Calculated properties

1. monoclinic hafnia, complex formed by an oxygen-site vacancy and hafnium-site magnesium, O site surrounded by 3 Hf atoms averaging 2.08 Å away, m_tot(q = +2) = 0 μB, m_tot(q = +1) = 1 μB: DD-r²SCAN (remark: one charge is never the lowest (negative U); the carrier changes its orbital on the way; one vibration describes it poorly; the host also self-traps holes; such barriers missed their lab check, and real ones can be far lower) classical hole capture barrier at charge +1 from the configuration coordinate diagram 0.50 eV
2. c-indium(III) oxide, complex formed by an oxygen-site vacancy and indium-site hafnium, In site surrounded by 6 O atoms averaging 2.19 Å away, m_tot(q = +3) = 0 μB, m_tot(q = +2) = 1 μB: DFT-HSE06 (remark: the pair isn't bound at some charges; from an extrapolated curve; such barriers missed their lab check, and real ones can be far lower) E_b,n (classical, CC diagram, q = +3 before capture) 0.03 eV, Marcus barrier for electron capture in charge state +3 0.05 eV